When a zinc dopant on a gallium site in Sc3GaCN (#164) (1 in 6) is calculated with PBEsol, the D(E) averaged from about 0.4 eV below to about 0.4 eV above E_F is 0.592 states/eV per atom.